DFT results

r²SCAN+rVV10 run on hydroxylated α-cristobalite SiO2(101) (single silanols, 4.9 OH/nm²), F atom (in F4W; bonded to W; one of 2 alike) of the adsorbed product of the step O-H* + O-WF5* → (O)2WF4* + HF (earlier: WF6 binds at O-H and loses F as HF), coverage 0.61 per nm² (remark: the product may have lower forms) finished: bond length F-W = 1.86 Å, height above the adsorbate-free surface's top heavy atom = 2.1 Å
r²SCAN+rVV10 run on β-Si3N4(0001) surface with 6.0 OH and 6.0 NH groups per nm², F atom (bonded to W; one of 5 alike) of intact adsorbed WF6, coverage 0.67 per nm² (remark: the surface is metastable, as it has a lower form; a bond of the surface opens) finished: bond length F-W = 1.89 Å, height above the adsorbate-free surface's top heavy atom = 1.8 Å
r²SCAN+rVV10 run on bare (-111) surface of monoclinic ZrO2, F atom (bonded to W, and to Zr of the surface; one of 3 alike) of intact adsorbed WF6, coverage 0.75 per nm² (remark: at best metastable, as a reacted form is lower) finished: bond length F-W = 1.99 Å, bond length F-Zr (to the surface) = 2.23 Å, height above the adsorbate-free surface's top heavy atom = 1.2 Å